DFT results

Within r2SCAN, orthorhombic LaRuAl$_4$ (space group Pmma) is found to have a colour CIELAB (L*) of 77, a colour CIELAB (a*) of 1, a colour CIELAB (b*) of 1 and a colour CIELAB (C*) of 1.
tetragonal La$_2$Pd$_3$CuSn$_4$ (space group P$\bar{4}$m2) was studied in r2SCAN, where its width of hyperbolic range equals 0.00 eV and its mean interband ε2 from 800 to 2500 nm equals 24.